Simulation summary

crystal	system	method	remark	conduction-band effective mass [m_e]	observed
columbite titania	uniaxially strained by +1% along [001]	GFN1-xTB (tight binding)	doubtful	3.85	unstrained TiO2 (anatase, I41/amd): electron mass = 1 m_e (single crystal)